DFT results

BaAg2S2 [P-3m1, #164], (10-12) facet, top layer S, then Ag, from the bulk band edges
functional: DFT-HSE06
E_vac − E_VBM: 5.08 eV